First-principles data

Within DFT (PBEsol), the P-doped (11-21)[1-100] symmetric tilt GB in hcp Ru (one segregated atom for every 0.84 nm² of boundary) (remark: the same calculation in r2SCAN missed its lab check) is found to have a lowest segregation energy, referenced to a substitutional site in bulk Ru (negative values favour segregation) of -1.14 eV.